DFT results

With r2SCAN+rVV10, we obtain for a single Cr adatom on bare Si(100), with buckled dimers (p(2×2)) (remark: probably depends on the cell's size) a distance to the nearest Si atom (at the easiest hop's saddle) of 2.54 Å, a height above the clean surface's outermost atom (at the easiest hop's saddle) of 0.54 Å, a Bader charge (at the easiest hop's saddle) of 0.71 e and a magnitude of its Hirshfeld spin moment (at the easiest hop's saddle) of 4.35 μB.